First-principles data

a-Si$_{3}$N$_{4}$ with 4.3 NH$_{2}$/nm² and 4.3 NH/nm², surface N atom (bonded to H and Si, and to O of the adsorbate; 0.5 Å below the adsorbate-free surface's top heavy atom) beside reacted O2 (split into O (on N) and O (on Si)), coverage 0.86 × 10¹⁴ cm⁻²; HSE06 ΔSCF on r2SCAN+rVV10 geometries (remark: its lab check passed, but had no case like this; one small patch, and a learned potential made the glass; the surface is metastable, as it has a lower form; other products may be lower; less sure, as electrons probably drifted into a level that the hole pulls down); core-level N 1s binding energy (from the vacuum level of the adsorbate-free surface, calibrated to one measured line) 403.62 eV; core-level N 1s binding-energy shift (relative to the substrate's own line) 2.54 eV